When [Ca(C$_{6}$H$_{5}$O$_{7}$)(H$_{2}$O)$_{5}$]⁻ in aqueous solution (dodecahedral, singlet, ligand bound by 1 alcohol OH and 2 carboxyl O, protonated at coordinated alcohol O; ligand, in any protonation state: citrate) is calculated with B3LYP-D4/C-PCM with no outer waters, the smallest bond length r(Ca–O) to a ligand carboxyl group is 2.405 Å, the longest bond distance between Ca and a carboxyl O of the ligand is 2.422 Å, the bond length from Ca to the ligand's alcohol OH is 2.419 Å, the shortest bond distance between calcium and an aqua ligand is 2.445 Å and the longest Ca–OH2 bond length is 2.537 Å.